Crystal	Space group	Case	Theory	Remark	Result
amorphous Al2O3 with 7.2 OH per nm²	-	reaction [C2H3O2]* + Hf(NMe2)4 → NMe2* + [C2H3O2]Hf(NMe2)3* (Hf(NMe2)4 = tetrakis(dimethylamido)hafnium) at a full inhibitor layer of acetic acid (bound by AcOH + OH* → C2H3O2* + H2O; 5.4 per nm²), less one molecule per cell,, 1.11 nm² cell	rev-vdW-DF2//r²SCAN+rVV10	not checked against measurements; in the adsorbed product the ligand only bridges to the surface; one patch of a glass that a learned potential made; the reference layer relaxed to a lower form; the slab has a lower form	energy change of reaction from isolated reactants to adsorbed products -0.49 eV
amorphous InGaZnO4 (cooled at 3 K/ps)	-	O atom (bonded to 1 Ga and 3 Zn; 3.48 Å from the defect) at interstitial H (charge +1; as a hydroxyl; nearest metals Ga at 2.3 Å, Zn at 2.4 Å, Zn at 2.5 Å, Ga at 2.6 Å and Zn at 3.2 Å)	DFT (r2SCAN)	not checked against measurements; a learned potential made the glass; without the cell's charged background, about 0.2 eV higher per unit of positive charge; with the core hole its sign may differ	initial-state chemical shift of the O 1s binding energy from its mean in the defect-free film 0.08 eV; initial-state chemical shift of the O 1s XPS binding energy from the same atom's defect-free value -0.04 eV
polar orthorhombic (Pca21) Hf0.5Zr0.5O2 with Zn on 3.12% of the cation sites and compensating vacancies on 1.56% of the O sites	-	stress-free, one quasi-random Zr16Hf15ZnO63 cell, uniform polarization reversal with the polar and spacer layers swapping roles	r²SCAN+rVV10	-	average displacement of the anions with respect to the cations 0.547 Å; effective charge per anion over the polarization reversal path -1.96 e
Si2H6* dissociation to SiH3SiH2* + H* on O/Mo(110) with 8.0 O atoms/nm²	-	cell cross-section 1.12 nm^2	harmonic transition-state theory on rev-vdW-DF2	this method missed its lab check on clean surfaces' barriers; the layer rearranges into a higher form than its reference, and a lower one may exist; an adsorbate has partly split	log10 k_b (s⁻¹ per site, unit coverages) at 300 °C 10.0
aluminum	Fm-3m	freestanding (111) thin film (t = 5.07 nm), thickness of 22 atomic planes	DFT (r2SCAN)	-	electronic density of states at the Fermi energy, N(E_F) 0.363 states/(eV atom)
CNH2 on the silicon-terminated IrSi(011) surface, Miller index referred to axes b < a < c	-	-	optB88-vdW//rev-vdW-DF2	the same calculation in rev-vdW-DF2 missed its lab check	formation energy referenced to gas-phase CH4, NH3 and H2 1.42 eV
amorphous Ta2O5 with 4.7 OH/nm²	-	reaction HfCl4 → HfCl3* + Cl*, simulation cell cross-section 1.27 nm²	optB88-vdW//r²SCAN+rVV10	not checked against measurements; one patch of a glass that a learned potential made; the slab has a lower form	energy change of reaction from isolated reactants to adsorbed products -1.93 eV
dissociation of adsorbed CCHCHCHCO into adsorbed CCHCHCHC and O on Rh(111)	-	-	r²SCAN+rVV10//rev-vdW-DF2	not checked against measurements; the slab's lower magnetic state isn't used	energy of reaction with all species adsorbed separately -0.32 eV
NiSi(010) surface step CH3CH2CH(ad) → CH3CH2C(ad) + H(ad) (Ni/Si-terminated, cell edges b < a < c)	-	-	harmonic transition-state theory on r²SCAN+rVV10//rev-vdW-DF2	the same calculation in rev-vdW-DF2 missed its lab check on barriers	log10(k_1/s⁻¹), forward step, T = 200 °C 4.7; log10(k_1/s⁻¹), forward step, T = 300 °C 6.1; log10(k_1/s⁻¹), forward step, T = 400 °C 7.2; log10 k_b (s⁻¹ per site, unit coverages) at 300 °C 6.7
bare GaN(10-10)	-	O atom (bonded to C, and to Ga of the surface) of intact adsorbed acetic acid, coverage 1.01 per nm²	HSE06 ΔSCF on r²SCAN+rVV10 geometries	its lab check passed, but had no case like this; at best metastable, as a reacted form is lower	O 1s XPS binding energy referred to the vacuum level of the surface before adsorption and calibrated to a single measured peak 535.13 eV
freestanding HfO2 membrane with (100) faces and 6 cation layers, derived from the polar oIII polymorph (Pca2_1)	-	polarization axis c, -1.5% applied biaxial strain, adsorbate-free	r²SCAN+rVV10	not checked against measurements	γ_surf (mean of both faces, relative to the equally strained crystal) 2.0 J/m^2; energy above the unstrained bulk P21/c phase 579.5 meV per cation; energy of the bulk counterpart under the same strain above the strain-free bulk P21/c phase 65.9 meV per cation; absolute difference in E_vac between the top and bottom surfaces 0.00 eV
rutile titanium dioxide	-	W at the Ti position (WTi)	DFT (r2SCAN)	-	nearest-neighbor W-O distance (charge state 0) 1.92 Å; displacement of W from the lattice site in charge state 0 0.00 Å
clean TiN(100)	-	reaction ZrCl4 → ZrCl3* + Cl* (dissociative adsorption), periodic surface cell, 1.16 nm²	r²SCAN+rVV10	not checked against measurements	energy of adsorption before reaction, with negative values for bound states -3.87 eV; reaction energy ΔE, separated reactants → product -2.44 eV
freestanding Hf0.5Zr0.5O2 membrane with (110) faces and 7 cation layers, derived from the polar oIII polymorph (Pca2_1)	-	clean slab, c as the polar axis, Hf layers alternating with Zr layers	LDA on r²SCAN+rVV10 geometries	not checked against measurements	γ_surf (mean of both faces) 1.9 J/m^2; E − E(bulk monoclinic P21/c) 675.0 meV per cation; bulk energy of the parent phase with respect to monoclinic P21/c bulk 43.9 meV per cation; absolute difference in E_vac between the top and bottom surfaces 0.14 eV
the reaction Rh(acac)(CO)2* → Rh(CO)2* + acac* on Al/Rh-terminated RhAl(110)	-	acac: acetylacetonate	harmonic transition-state theory on RPBE//rev-vdW-DF2	the barrier may be too low, as DFT didn't follow the whole path	log10(k_1/s⁻¹), forward step, T = 200 °C 12.3; log10(k_1/s⁻¹), forward step, T = 300 °C 12.7; log10(k_1/s⁻¹), forward step, T = 400 °C 12.9; log10 k_b (s⁻¹ per site, unit coverages) at 300 °C 5.1; common logarithm of the reaction probability per molecule striking the surface from the gas at 300 °C -4.3
the third transition state in the aqueous cleavage of the Si-N bond of Si(NH2)2(OH)-NHSiH3 (a cluster model of silicon nitride) by OH⁻ with N(CH3)4⁺	-	3 further explicit waters, etchant at 1 mol/L, its parts already together, associative path; at this point: Si-N breaks	B3LYP-D4/C-PCM	-	Si(central)–N(leaving) bond length 2.471 Å; imaginary frequency (absolute value) 140 cm⁻¹